| Formula | Symmetry | System | Theory | Remark | Result | measured |
|---|---|---|---|---|---|---|
| MoTiCN | Pm, no. 6 | - | r2SCAN | - | ρ 6.996 g/cm3; average nearest-neighbor distance ⟨d_NN⟩ 2.090 angstrom; lattice parameter a 5.250 angstrom; lattice constant b 3.028 angstrom; cell length c 5.380 angstrom; angle between the a and c axes of the conventional cell 109.5 degrees | - |
| GeSn2ZnO4 | Imm2, no. 44 | at 3 GPa | rev-vdW-DF2 | - | calculated band gap E_g 1.2 eV | - |
| Al7GaN4P4 | Pm, no. 6 | +4.5% shear strain between [010] and [001] | HSE06 | doubtful: the step to a band edge, which was taken from another method's bands, may not hold here | calculated band gap E_g 0.3 eV | - |
| WMo2Pt6 | C2/m, no. 12 | - | PBEsol | - | electronic density of states near the Fermi level (within about 0.2 eV) 0.548 states/eV per atom | - |
| ordered MnSe0.5Te0.5 | P3m1, no. 156 | - | PBE | not the ground state | total magnetic moment per atom 2.5 μ_B/atom | - |
| MoAs | I41md | - | MACE-MPA-0 (machine-learned potential) | - | formation energy -0.2 eV per atom | - |
| HfTaNb2C4 | P-6m2, no. 187 | -0.75% uniaxial strain along [0001] | SevenNet-0 (machine-learned potential) | - | strain energy 1.335 meV atom⁻¹; uniaxial stress (tension positive) -4.241 GPa | - |
| marcasite-type ruthenium diphosphide | - | +3% biaxial strain in the (100) plane | HSE06@PBE | - | calculated band gap E_g 1.0 eV | unstrained RuP2 (Pnnm): optical gap = 0.8 eV (single crystal, 298 K, contains 0.85 wt% Sn from flux, optical absorption edge) |
| LaAlSe3 | I-4m2, no. 119 | - | PBE | - | formation energy -1.3 eV per atom | - |
| HfVSSe3 | P3m1 | +0.5% uniaxial strain along [1-100] | PBE+D3(BJ) | - | lattice parameter a 3.540 angstrom; cell length c 23.31 angstrom; ρ 6.561 g/cm3; average nearest-neighbor distance ⟨d_NN⟩ 2.550 angstrom; distance from selenium to the closest atom in its first coordination shell 2.517 angstrom; d_max from Se to its first coordination shell 2.640 angstrom | - |
| Sn5C3 | Pmm2, no. 25 | - | PET-MAD-S 1.6 (machine-learned potential) | - | lowest ω_opt(Γ) (< 0 if imaginary) 58.88 1/cm | - |
| IrAl5Cu | P-6m2, no. 187 | +3% biaxial strain in the (0001) plane | PBE | doubtful | strain energy 10.66 meV atom⁻¹ | - |